wurtzite BeSe (P6_3mc), -1.5% (11-20) biaxial strain / HSE06 hybrid DFT / calculated E_gap 3.98 eV; vs lab value: unstrained BeSe (F-43m): band gap = 4.0 eV
SrInCuS3 (Cmcm) / HSEsol / calculated E_gap 1.51 eV